At the PBE+D4 level, a neutral La vacancy in La4Sb3 [I-43d] (28-atom cell) (remark: doubtful) shows a density of states within about 0.4 eV of the Fermi level of 0.810 states/eV per atom.